HfTiMo2N2 [Pm], neutral Mo-on-Ti antisite, 24-atom cell, from the pure elements by r²SCAN → E_form 2.07 eV
tetragonal FrMnSb [P4/nmm], point defect Fr_i⁰, 24-atom cell, chemical potentials of the pure elements by HSE06 (remark: doubtful: it includes the strain energy of another functional's geometry) → E_form 3.53 eV
Y10Sn3As3 [P-62m], neutral H interstitial, 32-atom cell, from the pure elements by HSE06 (remark: doubtful: it includes the strain energy of another functional's geometry) → E_form -0.60 eV
hexagonal Sc6NiGa2 [P-62m], point defect Sc_i⁰, 27-atom cell, chemical potentials of the pure elements by PBEsol (remark: doubtful) → E_form 0.95 eV
hexagonal YNi4Ga6 [P-6m2], point defect V_Ni⁰ (9-fold site), 33-atom cell, chemical potentials of the pure elements by PET-OMat-S (machine-learned potential) → E_form 0.85 eV
rhombohedral VIn2AlO6 [R3], neutral vanadium on the In site (site 2 of 2), 40-atom cell, chemical potentials of the pure elements by r²SCAN → E_form -1.78 eV
triclinic Ti6Cr2C3N5 [P1], point defect V_Ti⁰ (site 1 of 6), 32-atom cell, chemical potentials of the pure elements by vdW-DF2 (remark: doubtful: it includes the strain energy of another functional's geometry) → E_form 4.38 eV
tetragonal Ac3O4I [P4/mmm], point defect O_i⁰, 32-atom cell, chemical potentials of the pure elements by SevenNet-0 (machine-learned potential) → E_form -0.16 eV
tetragonal In4P2AsSb [P-4m2], point defect As_P⁰, 32-atom cell, chemical potentials of the pure elements by r²SCAN → E_form -0.08 eV
rhombohedral MgZr2N [R3m], point defect V_Mg⁰, 28-atom cell, chemical potentials of the pure elements by r²SCAN+rVV10 → E_form 2.42 eV
rhombohedral InAl2P3 [R3], point defect V_P⁰ (site 3 of 4), 48-atom cell, chemical potentials of the pure elements by vdW-DF2 (remark: doubtful: it includes the strain energy of another functional's geometry) → E_form 3.32 eV
hexagonal LaPd4B [P6/mmm], point defect Pd_La⁰ (6-fold site), 36-atom cell, chemical potentials of the pure elements by PET-MAD-S 1.6 (machine-learned potential) → E_form 3.94 eV
Ta6NbWC8 [Immm], neutral Nb-on-Ta antisite (site 2 of 3), 32-atom cell, from the pure elements by TM (remark: doubtful: it includes the strain energy of another functional's geometry) → E_form 0.02 eV
monoclinic AuGaSe2 [Cc], point defect V_Se⁰ (site 2 of 2), 32-atom cell, chemical potentials of the pure elements by r²SCAN (remark: doubtful: it includes the strain energy of another functional's geometry) → E_form 1.63 eV
monoclinic In5As3S3 [Pm], point defect V_In⁰ (next to 3 As and 1 S), 33-atom cell, chemical potentials of the pure elements by HSE06 (remark: doubtful: it includes the strain energy of another functional's geometry) → E_form 3.93 eV
Nb2Ru7Al5 [P2/m], neutral Nb-on-Al antisite (next to 6 Al and 8 Ru), 28-atom cell, from the pure elements by LDA (remark: doubtful: it includes the strain energy of another functional's geometry) → E_form 0.18 eV
tetragonal Rb2CrF5 [P4/mmm], point defect V_F⁰ (5-fold site), 32-atom cell, chemical potentials of the pure elements by PBEsol → E_form 5.00 eV
MgSc4PtCu2 [R-3m], neutral Cu vacancy, 32-atom cell, from the pure elements by optB88-vdW (remark: doubtful: it includes the strain energy of another functional's geometry) → E_form 1.36 eV
monoclinic Sn4GeS4Se [Cm], point defect V_Sn⁰ (site 1 of 4), 30-atom cell, chemical potentials of the pure elements by OFR2 (remark: doubtful: it includes the strain energy of another functional's geometry) → E_form 0.34 eV
tetragonal Sc3ZrSb2 [P-4m2], point defect Zr_i⁰, 24-atom cell, chemical potentials of the pure elements by vdW-DF3-opt2 (remark: doubtful: it includes the strain energy of another functional's geometry) → E_form 2.64 eV
tetragonal Pd5Ag4 [I4/mmm], point defect Ag_Pd⁰ (next to 6 Ag and 6 Pd), silver-rich, 27 atoms/cell by PET-OMat-S (machine-learned potential) → E_form -0.17 eV
CdZnIn4O8 [C2/m], neutral Li interstitial, 28-atom cell, from the pure elements by SevenNet-l3i5 (machine-learned potential) → E_form -1.13 eV
hexagonal ZrNi2Zn3 [P6/mmm], point defect V_Zr⁰, 36-atom cell, chemical potentials of the pure elements by MACE-MPA-0 (machine-learned potential) → E_form 3.51 eV
hexagonal Mg14GaSn [P-6m2], point defect V_Mg⁰ (next to 12 Mg), 32-atom cell, chemical potentials of the pure elements by PBEsol → E_form 0.90 eV
tetragonal ordered Hf0.75Ti0.25N [P4/mmm], point defect V_N⁰ (next to 2 Hf and 4 Ti), 32-atom cell, chemical potentials of the pure elements by HSE06 (remark: doubtful: it includes the strain energy of another functional's geometry) → E_form 2.64 eV
HfTi2Te6, point defect Hf_Ti⁰ in a sheet, 36-atom cell, chemical potentials of the pure elements by PBEsol → E_form -0.26 eV
HfVO4 [P2/c], neutral O vacancy (4-fold site), 24-atom cell, from the pure elements by HSE06 (remark: doubtful: it includes the strain energy of another functional's geometry) → E_form 4.93 eV
tetragonal In2Al5Sb7 [I-4m2], point defect V_Al⁰ (site 3 of 3), 28-atom cell, chemical potentials of the pure elements by PBEsol → E_form 2.36 eV
tetragonal Cs5AuO2Se [P4/mmm], point defect V_Se⁰, 36-atom cell, chemical potentials of the pure elements by r²SCAN+D4 (remark: doubtful: it includes the strain energy of another functional's geometry) → E_form 4.17 eV
Nb4WCr3N4 [P4mm], neutral Nb vacancy (site 2 of 4), 48-atom cell, from the pure elements by PBEsol → E_form 3.46 eV
rhombohedral ordered Ga0.4Al0.6N [R3m], point defect V_Ga⁰ (site 1 of 2), 40-atom cell, chemical potentials of the pure elements by PBEsol → E_form 7.51 eV
MgLa2CBi [P4/mmm], neutral B interstitial, 40-atom cell, from the pure elements by SCAN+rVV10 (remark: doubtful: it includes the strain energy of another functional's geometry) → E_form 2.22 eV